Computed values

Q: What does r2SCAN meta-GGA give for CaRu<sub>2</sub>As<sub>2</sub> in I4/mmm, No. 139?
A: The rms displacement at 298 K (Ca, c) is 0.096 Å, the rms displacement at 298 K (Ca, perpendicular to c) is 0.102 Å, the rms displacement at 298 K (Ru, c) is 0.091 Å, the rms displacement at 298 K (Ru, perpendicular to c) is 0.060 Å, the rms displacement at 298 K (As, c) is 0.080 Å and the rms displacement at 298 K (As, perpendicular to c) is 0.070 Å.

Q: What does r2SCAN+rVV10 give for CuAl<sub>5</sub>Te<sub>8</sub> in C2, No. 5?
A: The rms displacement at 298 K (Cu, a) is 0.135 Å, the rms displacement at 298 K (Cu, b) is 0.134 Å, the rms displacement at 298 K (Cu, c) is 0.134 Å, the rms displacement at 298 K (Al, a) is 0.113 Å, the rms displacement at 298 K (Al, b) is 0.111 Å and the rms displacement at 298 K (Al, c) is 0.112 Å.

Task: estimate the r2SCAN meta-GGA result for Sc<sub>4</sub>SeS<sub>5</sub> in C2/m, No. 12.
Answer: rms displacement at 298 K (S, a) 0.098 Å, rms displacement at 298 K (S, b) 0.088 Å and rms displacement at 298 K (S, c) 0.096 Å

Task: estimate the r2SCAN meta-GGA result for Cu<sub>2</sub>CdSiS<sub>4</sub> in Pmn2<sub>1</sub>, No. 31.
Answer: rms displacement at 298 K (Cu, a) 0.125 Å, rms displacement at 298 K (Cu, b) 0.129 Å, rms displacement at 298 K (Cu, c) 0.118 Å, rms displacement at 298 K (Cd, a) 0.119 Å, rms displacement at 298 K (Cd, b) 0.125 Å and rms displacement at 298 K (Cd, c) 0.114 Å

Task: estimate the r2SCAN+U result for La<sub>2</sub>ZnFeO<sub>6</sub> in R-3, No. 148.
Answer: rms displacement at 298 K (La, c) 0.085 Å, rms displacement at 298 K (La, perpendicular to c) 0.081 Å, rms displacement at 298 K (Zn, c) 0.069 Å, rms displacement at 298 K (Zn, perpendicular to c) 0.068 Å, rms displacement at 298 K (Fe, c) 0.063 Å and rms displacement at 298 K (Fe, perpendicular to c) 0.063 Å

Task: estimate the r2SCAN+rVV10 result for SrYAgTe<sub>2</sub>Se in Cmcm, No. 63.
Answer: rms displacement at 298 K (Se, a) 0.098 Å, rms displacement at 298 K (Se, b) 0.105 Å and rms displacement at 298 K (Se, c) 0.096 Å

Q: What does r2SCAN meta-GGA give for Hf5Ga2C3 in R-3m?
A: The rms displacement at 298 K (Hf, c) is 0.054 Å, the rms displacement at 298 K (Hf, perpendicular to c) is 0.051 Å, the rms displacement at 298 K (Ga, c) is 0.059 Å, the rms displacement at 298 K (Ga, perpendicular to c) is 0.122 Å, the rms displacement at 298 K (C, c) is 0.066 Å and the rms displacement at 298 K (C, perpendicular to c) is 0.059 Å.

Q: What does r2SCAN+rVV10 give for Rb2PdI2Br4 in I4/mmm?
A: The rms displacement at 298 K (Br, c) is 0.205 Å and the rms displacement at 298 K (Br, perpendicular to c) is 0.172 Å.

Task: estimate the r2SCAN meta-GGA result for La<sub>5</sub>Ni<sub>6</sub>In<sub>11</sub> in Cmmm, No. 65.
Answer: rms displacement at 298 K (In, a) 0.092 Å, rms displacement at 298 K (In, b) 0.090 Å and rms displacement at 298 K (In, c) 0.093 Å

Q: What does r2SCAN meta-GGA give for Ti<sub>3</sub>Si in P4<sub>2</sub>/n, No. 86?
A: The rms displacement at 298 K (Ti, c) is 0.077 Å, the rms displacement at 298 K (Ti, perpendicular to c) is 0.074 Å, the rms displacement at 298 K (Si, c) is 0.069 Å and the rms displacement at 298 K (Si, perpendicular to c) is 0.070 Å.

Task: estimate the r2SCAN+rVV10 result for BaGeSe2 in Pmc21.
Answer: rms displacement at 298 K (Se, a) 0.113 Å, rms displacement at 298 K (Se, b) 0.123 Å and rms displacement at 298 K (Se, c) 0.111 Å

Task: estimate the r2SCAN meta-GGA result for Zr3Fe2Si3 in Cmcm.
Answer: rms displacement at 298 K (Si, a) 0.065 Å, rms displacement at 298 K (Si, b) 0.075 Å and rms displacement at 298 K (Si, c) 0.066 Å

Task: estimate the r2SCAN+U result for inverse spinel CoGa<sub>2</sub>O<sub>4</sub> in Imma, No. 74.
Answer: rms displacement at 298 K (O, a) 0.069 Å, rms displacement at 298 K (O, b) 0.067 Å and rms displacement at 298 K (O, c) 0.067 Å

Task: estimate the r2SCAN meta-GGA result for BaMg<sub>2</sub>(PO<sub>4</sub>)<sub>2</sub> in R-3, No. 148.
Answer: rms displacement at 298 K (Ba, c) 0.104 Å, rms displacement at 298 K (Ba, perpendicular to c) 0.090 Å, rms displacement at 298 K (Mg, c) 0.091 Å, rms displacement at 298 K (Mg, perpendicular to c) 0.067 Å, rms displacement at 298 K (P, c) 0.072 Å and rms displacement at 298 K (P, perpendicular to c) 0.060 Å

Task: estimate the r2SCAN meta-GGA result for CaIn<sub>2</sub>O<sub>4</sub> in Pnma, No. 62.
Answer: rms displacement at 298 K (O, a) 0.089 Å, rms displacement at 298 K (O, b) 0.074 Å and rms displacement at 298 K (O, c) 0.078 Å

Q: What does r2SCAN meta-GGA give for Zn<sub>3</sub>Al<sub>2</sub>SeS<sub>5</sub> in R3, No. 146?
A: The rms displacement at 298 K (S, c) is 0.093 Å and the rms displacement at 298 K (S, perpendicular to c) is 0.100 Å.

Task: estimate the r2SCAN meta-GGA result for MgGa<sub>4</sub>O<sub>7</sub> in C2/c, No. 15.
Answer: rms displacement at 298 K (O, a) 0.096 Å, rms displacement at 298 K (O, b) 0.087 Å and rms displacement at 298 K (O, c) 0.088 Å

Task: estimate the r2SCAN+rVV10 result for YO(NO3) in Pcca.
Answer: rms displacement at 298 K (Y, a) 0.066 Å, rms displacement at 298 K (Y, b) 0.079 Å, rms displacement at 298 K (Y, c) 0.066 Å, rms displacement at 298 K (N, a) 0.090 Å, rms displacement at 298 K (N, b) 0.083 Å and rms displacement at 298 K (N, c) 0.091 Å

Q: What does r2SCAN meta-GGA give for Ca<sub>3</sub>MgSn<sub>2</sub> in Ibam, No. 72?
A: The rms displacement at 298 K (Ca, a) is 0.134 Å, the rms displacement at 298 K (Ca, b) is 0.115 Å, the rms displacement at 298 K (Ca, c) is 0.125 Å, the rms displacement at 298 K (Mg, a) is 0.114 Å, the rms displacement at 298 K (Mg, b) is 0.118 Å and the rms displacement at 298 K (Mg, c) is 0.120 Å.

Task: estimate the r2SCAN meta-GGA result for CuRhSnS<sub>4</sub> in Imma, No. 74.
Answer: rms displacement at 298 K (Sn, a) 0.085 Å, rms displacement at 298 K (Sn, b) 0.075 Å, rms displacement at 298 K (Sn, c) 0.076 Å, rms displacement at 298 K (S, a) 0.074 Å, rms displacement at 298 K (S, b) 0.078 Å and rms displacement at 298 K (S, c) 0.075 Å

Task: estimate the r2SCAN meta-GGA result for Bi<sub>2</sub>CrO<sub>6</sub> in Aea2, No. 41.
Answer: rms displacement at 298 K (Bi, a) 0.107 Å, rms displacement at 298 K (Bi, b) 0.088 Å, rms displacement at 298 K (Bi, c) 0.103 Å, rms displacement at 298 K (Cr, a) 0.111 Å, rms displacement at 298 K (Cr, b) 0.074 Å and rms displacement at 298 K (Cr, c) 0.100 Å

Task: estimate the r2SCAN meta-GGA result for Zn<sub>2</sub>GeSiN<sub>4</sub> in I-42m, No. 121.
Answer: rms displacement at 298 K (Zn, c) 0.061 Å, rms displacement at 298 K (Zn, perpendicular to c) 0.070 Å, rms displacement at 298 K (Ge, c) 0.055 Å, rms displacement at 298 K (Ge, perpendicular to c) 0.053 Å, rms displacement at 298 K (Si, c) 0.055 Å and rms displacement at 298 K (Si, perpendicular to c) 0.053 Å

Q: What does r2SCAN meta-GGA give for Li3Zn2SbO6 in C2/m?
A: The rms displacement at 298 K (Sb, a) is 0.058 Å, the rms displacement at 298 K (Sb, b) is 0.057 Å, the rms displacement at 298 K (Sb, c) is 0.070 Å, the rms displacement at 298 K (O, a) is 0.079 Å, the rms displacement at 298 K (O, b) is 0.077 Å and the rms displacement at 298 K (O, c) is 0.083 Å.

Q: What does r2SCAN+U give for FeSn(PO4)2 in P21/m?
A: The rms displacement at 298 K (P, a) is 0.074 Å, the rms displacement at 298 K (P, b) is 0.072 Å, the rms displacement at 298 K (P, c) is 0.066 Å, the rms displacement at 298 K (O, a) is 0.088 Å, the rms displacement at 298 K (O, b) is 0.094 Å and the rms displacement at 298 K (O, c) is 0.088 Å.

Task: estimate the r2SCAN meta-GGA result for YSiO in R-3m, No. 166.
Answer: rms displacement at 298 K (Y, c) 0.067 Å, rms displacement at 298 K (Y, perpendicular to c) 0.068 Å, rms displacement at 298 K (Si, c) 0.074 Å, rms displacement at 298 K (Si, perpendicular to c) 0.075 Å, rms displacement at 298 K (O, c) 0.077 Å and rms displacement at 298 K (O, perpendicular to c) 0.077 Å

Task: estimate the r2SCAN meta-GGA result for ZnPtIrO<sub>6</sub> in P-31c, No. 163.
Answer: rms displacement at 298 K (Zn, c) 0.096 Å, rms displacement at 298 K (Zn, perpendicular to c) 0.085 Å, rms displacement at 298 K (Pt, c) 0.072 Å, rms displacement at 298 K (Pt, perpendicular to c) 0.055 Å, rms displacement at 298 K (Ir, c) 0.073 Å and rms displacement at 298 K (Ir, perpendicular to c) 0.055 Å

Q: What does r2SCAN meta-GGA give for Ruddlesden–Popper Ba<sub>3</sub>Sn<sub>2</sub>O<sub>7</sub>?
A: The rms displacement at 298 K (Ba, c) is 0.072 Å, the rms displacement at 298 K (Ba, perpendicular to c) is 0.080 Å, the rms displacement at 298 K (Sn, c) is 0.057 Å, the rms displacement at 298 K (Sn, perpendicular to c) is 0.053 Å, the rms displacement at 298 K (O, c) is 0.090 Å and the rms displacement at 298 K (O, perpendicular to c) is 0.093 Å.

Q: What does r2SCAN+rVV10 give for C<sub>6</sub>H<sub>6</sub>Li<sub>2</sub>O<sub>6</sub> in C2/m, No. 12?
A: The rms displacement at 298 K (Li, a) is 0.119 Å, the rms displacement at 298 K (Li, b) is 0.161 Å, the rms displacement at 298 K (Li, c) is 0.114 Å, the rms displacement at 298 K (H, a) is 0.172 Å, the rms displacement at 298 K (H, b) is 0.208 Å and the rms displacement at 298 K (H, c) is 0.198 Å.

Task: estimate the r2SCAN meta-GGA result for double perovskite Sr<sub>2</sub>InOsO<sub>6</sub>.
Answer: rms displacement at 298 K (Sr, a) 0.084 Å, rms displacement at 298 K (Sr, b) 0.087 Å, rms displacement at 298 K (Sr, c) 0.084 Å, rms displacement at 298 K (In, a) 0.061 Å, rms displacement at 298 K (In, b) 0.060 Å and rms displacement at 298 K (In, c) 0.062 Å

Task: estimate the r2SCAN+U result for RbFe3(SeO4)2(OH)6 in R-3m.
Answer: rms displacement at 298 K (Rb, c) 0.093 Å, rms displacement at 298 K (Rb, perpendicular to c) 0.109 Å, rms displacement at 298 K (Fe, c) 0.094 Å, rms displacement at 298 K (Fe, perpendicular to c) 0.077 Å, rms displacement at 298 K (H, c) 0.185 Å and rms displacement at 298 K (H, perpendicular to c) 0.145 Å

Q: What does r2SCAN+rVV10 give for Tl4ThTe4 in C2/m?
A: The rms displacement at 298 K (Tl, a) is 0.177 Å, the rms displacement at 298 K (Tl, b) is 0.186 Å, the rms displacement at 298 K (Tl, c) is 0.178 Å, the rms displacement at 298 K (Th, a) is 0.130 Å, the rms displacement at 298 K (Th, b) is 0.096 Å and the rms displacement at 298 K (Th, c) is 0.129 Å.

Task: estimate the r2SCAN+rVV10 result for La2OTe2 in Ibam.
Answer: rms displacement at 298 K (La, a) 0.105 Å, rms displacement at 298 K (La, b) 0.095 Å, rms displacement at 298 K (La, c) 0.085 Å, rms displacement at 298 K (O, a) 0.105 Å, rms displacement at 298 K (O, b) 0.110 Å and rms displacement at 298 K (O, c) 0.090 Å